CdNbI₄ (#12) (cell parameters taken from VCdI₄) was studied in HSE06+D3(BJ), where its calculated band gap equals 0.00 eV.

Au₂LaSi₂ (#139) was studied in optPBE-vdW, where its E_f equals -0.62 eV atom⁻¹.